{"compound": "the reaction (CH3)3CN* + O* → CH3C(CH2)(CH3)N* + OH* on Mo(110)", "method": "rev-vdW-DF2", "remark": "this method missed its lab check", "ΔE‡ from the separately adsorbed reactants [eV]": 1.57}
{"compound": "dissociation of adsorbed AlH2Cl into AlH2* and Cl* on Al-terminated RuAl(100)", "method": "rev-vdW-DF2", "remark": "this method puts whole depositions too far uphill", "ΔE of reaction with adsorbates at infinite separation [eV]": 0.20}
{"compound": "amorphous indium gallium oxide with an atomic In:Ga ratio of 1:1", "system": "defects: none", "method": "HSE06 ΔSCF on r2SCAN geometries", "remark": "such values missed their lab check; a learned potential made the glass", "change in the mean binding-energy difference O 1s less In 3d (relative to crystalline In2O3, highest of 4 quenched samples) [eV]": 0.07, "1σ spread of the change in the mean binding energy difference (O 1s − In 3d) across 4 quenched samples [eV]": 0.03}
{"compound": "one N atom replacing one O atom in amorphous In-Ga-Zn oxide (In:Ga:Zn atomic ratio 3:2:1)", "system": "O site with d(O–Ga) = 1.82 Å, d(O–Zn) = 1.88 Å, d(O–In) = 2.14 Å in the defect-free cell", "method": "HISS", "remark": "a learned potential made the glass; not checked against measurements, and a related check on crystals missed; a single hole may be bound too weakly; one site in one model", "donor level (+/0) below Ec [eV]": 0.43, "acceptor level (0/−) below Ec [eV]": 0.10, "donor level (+/0) above Ev [eV]": 2.95, "acceptor level (0/−) above Ev [eV]": 3.28}
{"compound": "single Ti adatom on free-standing monolayer h-BN with one B monovacancy under 4% biaxial tensile strain", "method": "RPBE on r2SCAN+rVV10 geometries", "remark": "the same calculation in r2SCAN+rVV10 missed its lab check", "binding energy at the most stable site, relative to the free atom (positive = bound) [eV]": 11.28, "relative energy of the permeation transition state (reference: isolated atom) [eV]": -10.52, "energy change from an adatom on the pristine sheet to the most stable site [eV]": -10.69, "relative energy of the pass-through transition state (zero: adatom on pristine sheet) [eV]": -9.93}
{"compound": "vacancy-compensated Mg-doped ZrO2 in the antipolar Pbca structure, 3.12% Mg on cation sites, 1.56% V_O on O sites", "system": "Zr31MgO63 SQS supercell, one configuration, matched to the polar phase's (001) plane at +1% biaxial strain, own lowest-energy orientation", "method": "HSE06 on r2SCAN+rVV10 geometries", "remark": "not checked against measurements", "HOMO offset relative to the polar Pca2_1 film, with levels aligned at the anions [eV]": -0.10, "conduction-band offset relative to the polar Pca21 film (anion-aligned) [eV]": 0.02}
{"compound": "Rh", "space_group": "Fm-3m, cubic", "system": "freestanding 0.4-nm-thick (110)-oriented thin film, d = 3 ML, current parallel to [1-10], T = 300 K", "method": "PBEsol + non-self-consistent spin-orbit coupling on rescaled r2SCAN geometries", "remark": "not checked against measurements; functionals differ widely on its moments; run without spin, though it may be magnetic", "G_ball/W (ΔEF = -0.2 eV) [G₀/nm]": 9.86, "G_ball/W (ΔEF = -0.1 eV) [G₀/nm]": 8.92, "G_ball/W (ΔEF = +0.1 eV) [G₀/nm]": 10.4, "G_ball/W (ΔEF = +0.2 eV) [G₀/nm]": 11.0}
{"compound": "(111)-oriented polar orthorhombic Hf0.5Zr0.5O2 (space group Pca2_1) between short-circuited molybdenum-terminated MoN(0001) electrodes", "system": "single-domain ordered-alloy film of 6 cation layers, abrupt interfaces, NiAs-type MoN coherently strained to the film, cubic fluorite as the polarization reference", "method": "r2SCAN+rVV10", "remark": "not checked against measurements; the electrode is strained by up to 5.4%", "out-of-plane electric field in the film (negative when opposite to the polarization) [MV/cm]": -1.8}
{"compound": "diamond cubic Si", "space_group": "Fd-3m, cubic", "system": "sodium at a substitutional site", "method": "r2SCAN", "remark": "this charge state isn't settled", "nearest-neighbour Na–Si distance, charge state +1 [Å]": 2.66, "Δr(Na) from the lattice site, q = +1 [Å]": 0.93, "nearest-neighbour Na–Si distance, charge state -1 [Å]": 2.70, "Δr(Na) from the lattice site, q = -1 [Å]": 1.12}
{"compound": "gas-phase silylation Sc(MeCp)3 + SiH4 → Sc(MeCp)2(SiH3) + MeCpH", "system": "MeCpH: 1-methylcyclopentadiene", "method": "PW6B95-D3(BJ)//ωB97X-D3(BJ)", "remark": "not checked against measurements", "heat of reaction ΔH at 298 K [kJ/mol]": 105.5}
{"compound": "gas-phase protolysis Pt(CH3)2(cod) + HCOOH → Pt(HCOO)(CH3)(cod) + CH4", "system": "cod: 1,5-cyclooctadiene", "method": "ωB97X-D3(BJ)", "activation entropy ΔS‡ at 298 K and 1 bar for the singlet pathway from isolated reactants [J/(mol K)]": -170.0, "ΔE_ZPE (singlet TS minus separated reactants) [kJ/mol]": -8.3}
{"compound": "gaseous RhClBr2⁺", "system": "quartet, cation of: dibromochlororhodium", "method": "B2GP-PLYP-D3(BJ)//ωB97X-D3(BJ)", "remark": "a ground state's spin is unsure; the ion may have a lower form", "relative electronic energy of the doublet state (quartet = 0) [eV]": 0.24}
{"compound": "alpha-quartz SiO2", "space_group": "P3221, trigonal", "system": "platinum interstitial", "method": "HSE06", "nearest-neighbour Pt–O distance, charge state +2 [Å]": 2.01, "nearest-neighbour Pt–O distance, charge state +1 [Å]": 2.05, "nearest-neighbour Pt–O distance, charge state 0 [Å]": 1.99, "nearest-neighbour Pt–Si distance, charge state -2 [Å]": 2.27}
{"compound": "zinc-blende GeSi", "system": "yttrium dopant on a silicon site, off-center yttrium in the +1 charge state, ordered host model, no scattering by free electrons or holes", "method": "r2SCAN + T-matrix and Boltzmann transport", "remark": "this method missed its lab check on dopants that give free carriers; rough, as it's largely extrapolated to long waves; rough, as its electronic state depends on the k-points; the real, disordered material conducts heat much less well; sensitive to a small gap between the defect's levels", "κ_lat(300 K) at a defect concentration of 1×10²¹ cm⁻³ [W m-1 K-1]": 9.96}
{"compound": "gas-phase dissociative electron attachment e⁻ + Me2SO2 → CH3SO2CH2 + H⁻", "system": "parent molecule: dimethyl sulfone", "method": "CCSD(T)//ωB97X-D3(BJ)", "remark": "not checked against measurements", "0 K thermochemical threshold energy [eV]": 3.72}
{"compound": "wz-AlN:Zn,Si with 16.7% Zn and 16.7% Si as percentages of all cation sites", "system": "film orientation (0001), 0% biaxial strain, Al32Zn8Si8N48 simulation cell, one quasi-random structure", "method": "r2SCAN+rVV10", "remark": "this method missed its lab check", "kt2 (electromechanical coupling) [%]": 4.1}
{"compound": "an isolated pair of neutral Ca and Rh atoms", "system": "lowest electronic state found", "method": "scalar-relativistic r2SCAN", "highest occupied molecular orbital (HOMO) energy at r = 0.6 Å [eV]": -2.13, "highest occupied molecular orbital (HOMO) energy at r = 0.7 Å [eV]": -3.17, "highest occupied molecular orbital (HOMO) energy at r = 0.8 Å [eV]": -3.38, "highest occupied molecular orbital (HOMO) energy at r = 0.9 Å [eV]": -3.31, "highest occupied molecular orbital (HOMO) energy at r = 1 Å [eV]": -3.27, "highest occupied molecular orbital (HOMO) energy at r = 1.1 Å [eV]": -3.18}
{"compound": "ZrN", "space_group": "Fm-3m, cubic", "system": "bound C–vacancy pair, with the vacancy on the N site,, C coordination: 6 Zr, incl. E_f(V_N) vs. elemental N, C source: CH4, H2 released", "method": "r2SCAN+rVV10 on rescaled r2SCAN geometries", "remark": "not checked against measurements", "E_sol (no ZPE) [eV]": 2.77, "impurity solution energy after r2SCAN zero-point correction [eV]": 2.21}
{"compound": "amorphous InGaZnO4 of low density (5.53 g/cm³)", "system": "O atom (neighbours Ga at 1.84 Å (which has 4 O), Zn at 2.04 Å (5 O), In at 2.15 Å (5 O), In at 2.50 Å (5 O); 2.38 Å from the defect) at an O vacancy holding one H (charge +1; as H on metal; the missing O was bonded to 3 Ga and 1 Zn; nearest metals Ga at 2.1 Å, Zn at 2.2 Å, Ga at 2.4 Å, Ga at 2.5 Å and Ga at 3.1 Å)", "method": "LAK on r2SCAN geometries", "remark": "such values missed their lab check; a learned potential made the glass; the structure isn't a minimum in HSE06", "¹⁷O quadrupolar coupling constant C_Q [MHz]": 3.36, "ηQ": 0.68}
{"compound": "organosilicate glass (SiCOH) with 25% of the bridging O atoms replaced by CH2 (Si32C16O48H32 supercell)", "system": "reaction Si-C + HCl → Si-Cl + H-C of one molecule with one Si-C bond, transition structure for one typical scissile bond (originally 1.86 Å), attack at Si bearing 2 O and 2 C, leaving-group C attached to 2 H and 2 Si at 107°, 110° and 115° to the intact bond", "method": "r2SCAN+rVV10", "remark": "the glass is a bond-switching model", "distance between the attacked Si and the leaving C [Å]": 2.42, "internuclear distance r between the attacked silicon and the chlorine of the attacking molecule [Å]": 2.83, "r(Cl_mol···H_transferred) [Å]": 1.98, "C···H distance (leaving atom to transferred atom) [Å]": 1.15}
{"compound": "zinc-blende GaAs", "space_group": "F-43m", "system": "Na on Ga's site, charge -2, no free-carrier scattering, 1e20 defects/cm³", "method": "PBEsol (partly with r2SCAN force constants) + T-matrix and Boltzmann transport", "remark": "the same calculation in r2SCAN missed its lab check on dopants that give free carriers; rough, as an atom is too loosely held to be harmonic", "LTC at 300 K with the defect modelled solely by its mass difference ΔM [W m-1 K-1]": 32.1}
{"compound": "aqueous cleavage of the Si-O bond of Si(C3H7)(OH)2-OSiH3 (a cluster model of a low-k film or a silane's monolayer) by OH⁻", "system": "3 additional explicit H₂O, etchant at 1 mol L⁻¹, associative reaction path", "method": "ωB97M-V/SMD//B3LYP-D4", "remark": "this method missed its lab check", "complexation free energy at 25 °C (reactant complex minus separated reactants) [kJ/mol]": -10.9, "G(TS1) − G(separated reactants) for Si–O formation at 25 °C [kJ/mol]": 49.2, "G_rel of the intermediate (adduct, 25 °C, separated reactants as reference) [kJ/mol]": 31.2, "ΔG of TS2 vs. separated reactants (Si–O cleavage, 25 °C) [kJ/mol]": 37.8, "Gibbs free energy of the product complex relative to the separated reactants at 25 °C [kJ/mol]": -8.0}
{"compound": "gaseous VO(OiPr)2⁻", "system": "triplet, anion of: diisopropoxooxovanadium", "method": "PBE0-D3(BJ)//ωB97X-D3(BJ)", "remark": "the singlet is spin-contaminated, so the true gap may differ much", "singlet–triplet splitting ΔEST (singlet minus triplet, no ZPE) [eV]": 0.24}
{"compound": "the reaction cyclo[CH2CHCHCHCHCH]* → C6H6* + H* on Si-terminated tetragonal WSi2(112)", "method": "rev-vdW-DF2", "remark": "this method missed its lab check", "activation barrier relative to the adsorbed reactant [eV]": 0.86}
{"compound": "the product complex of the gas-phase protolysis MoCp(CO)2(NO) + CH3OH → Mo(CH3O)(CO)2(NO) + CpH", "system": "singlet", "method": "ωB97X-D3(BJ)", "S − ΣS(free reactants) at 298 K, 1 bar [J/(mol K)]": -158.3, "overall charge on the first reactant's atoms by Hirshfeld (stockholder) partitioning [e]": 0.21}
{"compound": "the reaction Ta(NH2)(HI)I2* → Ta(NH2)I2* + HI* on N-terminated ε-TaN(10-11)", "method": "rev-vdW-DF2", "remark": "this method puts whole depositions too far uphill", "ΔE of reaction with adsorbates at infinite separation [eV]": -0.61}
{"compound": "the aqueous cleavage of the Si-Si bond of SiH(OH)-SiH2 in the ring SiH(OH)(SiH2)3 (a cluster model of amorphous silicon) by OH⁻", "system": "3 further explicit waters, etchant at 1 mol/L, associative path", "method": "DLPNO-CCSD(T)/CBS//B3LYP-D4 plus ωB97M-V/SMD solvation", "remark": "this method missed its lab check; the change with temperature is unreliable", "decadic logarithm of the Eyring–Polanyi rate per bond in s⁻¹ at 80 °C with etchant at 1 mol dm⁻³": 4.0}
{"compound": "reaction CF3CH2CHF2(g) → CHF2CHCF3(g) + H(g)", "system": "parent molecule: 1,1,1,3,3-pentafluoropropane", "method": "B2GP-PLYP-D3(BJ)//ωB97X-D3(BJ)", "remark": "not checked against measurements", "BDE at 0 K [eV]": 4.37}
{"compound": "AlN(10-10), with one NH2 on each top Al and one H on each top N", "system": "band of the free N-H stretch of hydrogen-bonded NH2 bonded to Al (one mode per cell) at the reacting site after the step N-H* + HfCl4 → N-HfCl3* + HCl, 0.9 nm² cell", "method": "r2SCAN+rVV10", "remark": "not checked against measurements; noisy force constants; the product may have lower forms", "IR intensity per cell with the field normal to the surface [km/mol]": 0.1}
{"compound": "amorphous Si3N4 with 4.3 NH2 and 4.3 NH per nm²", "system": "reaction Mo(CO)6 → Mo(CO)5* + CO at a full inhibitor layer of HCOOH (bound by HCOOH + NH2* → CHO2* + NH3; 4.3 per nm²), 1.16 nm² cell", "method": "HSE06-D3(BJ)//r2SCAN+rVV10", "remark": "not checked against measurements; its edge-sharing tetrahedra may be unusually reactive; one patch of a glass that a learned potential made; the separated products may be too high; the slab has a lower form", "ΔE_rxn (separated reactants → separated products) [eV]": 0.62}
{"compound": "rocksalt SrO/BaO (110) superlattice", "system": "2 and 2 cation planes in turn, stress-free, space group Pmmn, pseudocubic axes a ≤ b", "method": "PBEsol on r2SCAN+rVV10 geometries", "remark": "not checked against measurements", "mean O Born charge Z* parallel to a [e]": -2.60, "mean Born charge of oxygen in the b direction [e]": -2.60, "⟨Z*cc⟩ of O [e]": -2.64}
{"compound": "gas-phase reaction HfCl2(OH)2 → HfCl2(OH) + OH", "method": "PBE0-D3(BJ)", "length of the Hf-O bond to the dissociating ligand before dissociation [Å]": 1.886, "total Mayer-Wiberg bond order to the leaving ligand": 1.09, "relaxed force constant of the dissociating bond [N/m]": 326, "Bader fragment charge of the leaving ligand before dissociation [e]": -0.64, "vertical electronic dissociation energy (unrelaxed fragments) [kJ/mol]": 572}